DFT results

formula, space group, theory, reflectance at 450 nm [%], reflectance at 550 nm [%], reflectance at 633 nm [%], reflectance at 650 nm [%]
In5Sn7, Pmm2, DFT-r2SCAN, 88, 88, 87, 87